DFT results

When Y3Sc2(001) surface (C2/c) (12.4 Å thin film) is calculated with N12, the E_vac − E_F is 2.9 eV.
We ran DFT-PBEsol on Rh2CoRu5Ni4 (Cm) (remark: doubtful: it relaxed to a cell whose proportions differ from the given one's by over 8%) and found that its volume is 12 Å³ per atom.
When YWN2 (Pnma) is calculated with DFT-PBEsol, the ΔE_f is -1.3 eV/atom.
We ran DFT-HSE06 on a neutral vacant nitrogen site (Va_N) (site 1 of 3) in AlB3N3As (Pm) (supercell size: 32 atoms) and found that its average DOS within approximately ±0.4 eV of the Fermi level is 0.098 states/eV per atom.
We ran DFT-HSE06 on the (010) surface of Ta3V2Mo3 (Immm) (6.7 Å film) and found that its calculated band gap is 0.0 eV.
When a neutral Pd vacancy (next to 3 Si) in Sr3Pd3Si (P-1) (28-atom cell, from the pure elements) is calculated with DFT-r2SCAN, the E_form is 2.1 eV.
When Rh2PtNi (P4/mmm) is calculated with DFT-PBEsol (remark: doubtful: the average over energy may be far from the value at the Fermi level itself, and can even change the other way), the spin polarisation in the vicinity of the Fermi level is -18.38 %.
We ran optB86b-vdW on iron replacing iridium (Fe_Ir) in D019 WIr3 (sublattice concentration 1/18) (remark: doubtful: it includes the strain energy of another functional's geometry) and found that its substitutional energy is 0.2 eV.
We ran DFT-r2SCAN on IrRuRh4Ni2Al8 (Imm2) and found that its ΔE_f is -1.0 eV/atom.
We ran DFT-HSE06 on Ag12In6Sn (R-3) and found that its average DOS within approximately ±0.4 eV of the Fermi level is 0.279 states/eV per atom.
We ran DFT-PBEsol on lanthanum replacing scandium (La_Sc) (site 3 of 4) in Y2Sc4O9 (Cm) (sublattice concentration 1/8) and found that its calculated largest energy gap near the Fermi level is 3.695 eV and its calculated energy gap between occupied and unoccupied states is 3.695 eV.
We ran DFT-HSE06 on NiAu5Cu6(010) surface (Cmmm) (11.7 Å thin film) and found that its calculated band gap is 0.0 eV.
When Ba2LaAu(110) surface (P4mm) (13.8 Å thin film) is calculated with BEEF-vdW (remark: doubtful: it includes the strain energy of another functional's geometry), the surface energy is 0.4 J m-2.
When Ta6Ru7(10-11) surface (R-3m) (8.7 Å thin film) is calculated with PET-MAD-S 1.6 (machine-learned potential), the surface energy is 2.9 J m-2.
When Pt substituting for Ag in Au2AgSn (P4/mmm) (1 in 8) is calculated with DFT-HSE06, the average DOS within approximately ±0.4 eV of the Fermi level is 0.260 states/eV per atom.
We ran DFT (LDA) on ordered MoAs0.5P0.5 (P-6m2) and found that its average DOS within approximately ±0.4 eV of the Fermi level is 0.455 states/eV per atom.
We ran vdW-DF2 on Cs4CrSe4 (I-42m) (remark: doubtful: it includes the strain energy of another functional's geometry) and found that its ΔE_f is -1.1 eV/atom.
When LiCrP2O7 (lithium chromium diphosphate) (P21) is calculated with PBEsol+DMFT, the largest persistent d-electron local moment in the paramagnet is 2.947 Bohr magnetons and the largest instantaneous d-shell magnetic moment is 3.072 Bohr magnetons.
When Ca6AgGa5 (Cmmm) is calculated with DFT-HSE06, the calculated band gap is 0.0 eV.
We ran r²SCAN+SOC on Ca substituting for La (13-fold site) in Mg4La2RhAg (Amm2) (1 in 8) and found that its average DOS within approximately ±0.4 eV of the Fermi level is 0.566 states/eV per atom.
We ran r²SCAN+rVV10 on SnTe5 (Cmcm) and found that its volume is 34 Å³ per atom.
We ran DFT-HSE06 on the (010) surface of Cu2ZnGeS2Se2 (Pmn21) (13.2 Å film) and found that its ionisation energy is 5.6 eV.
When Te substituting for Hf in HfO2 (P42/nmc) (1 in 16) is calculated with DFT-HSE06, the unit-cell parameter a is 3.586 Å, the unit-cell parameter c is 5.193 Å, the doped-site bond distance d_avg, averaged over the 4 nearest neighbours is 2.147 Å and the change in average atomic volume is 0.669 %.
When the (010) surface of V3W3Cr2 (Immm) (10.7 Å film) is calculated with GAM, the average DOS within approximately ±0.2 eV of the Fermi level is 0.838 states/eV per atom.
When a neutral Nb interstitial in BaNb5O8 (P4/m) (28-atom cell, from the pure elements) is calculated with DFT-PBEsol, the E_form is 7.2 eV.
When FePdSb4(001) surface (P21/c) (9.6 Å thin film) is calculated with DFT-PBEsol, the average DOS within approximately ±0.2 eV of the Fermi level is 0.522 states/eV per atom.
We ran DFT (LDA) on indium replacing niobium (In_Nb) in fergusonite lanthanum orthoniobate (sublattice concentration 1/4) (remark: doubtful: it includes the strain energy of another functional's geometry) and found that its substitutional energy is 9.7 eV.
When the (100) surface of BaPd2InGe (P4/nmm) (4.5 Å film) is calculated with DFT (LDA), the E_vac − E_F is 3.0 eV.
When AuBi2F12 (P-1) is calculated with r²SCAN+D3(BJ), the average DOS within approximately ±0.4 eV of the Fermi level is 0.172 states/eV per atom.
We ran DD-PBE0 on neutral antisite tellurium on the sulfur sublattice (Te_S) in SrLaAgS2Te (Cmcm) (supercell size: 36 atoms) and found that its calculated largest energy gap near the Fermi level is 2.181 eV and its calculated energy gap between occupied and unoccupied states is 2.181 eV.
When FeSbSe(001) surface (P21/c) (11.3 Å thin film) is calculated with DFT-PBEsol, the highest spin magnetic moment among all atomic sites is 1.450 Bohr magnetons.
We ran DFT-PBEsol on neutral interstitial chlorine (Cl_i) in La4CoCl5 (C2/m) (pure-element reservoirs, 30-atom supercell) and found that its E_form is -3.0 eV.